Computed values

crystal, symmetry, method, interband ε2 (3 eV), interband ε2 (5 eV)
tetragonal Cs2CaYbP2, P-4m2, r2SCAN+rVV10, 4.7, 5.4